DFT results

crystal; space group; case; method; theoretical bandgap [eV]
Ta2CB; P-3m1; on the lattice of Ta2CN; HSE06; 0.00